Computed values

With DFT-r2SCAN, we obtain for the (001) MoCr2C surface (Cmcm, No. 63) (outermost layer Cr, subsurface MoC) a Δz of surface Cr (positive away from the slab center) of -0.22 angstrom.